Calculated properties

When a Pb_Bi center in beta-Bi2Ti4O11 (1 of 4 replaced) is calculated with DFT (r2SCAN), the maximum atom-resolved spin moment is 0.146 μB.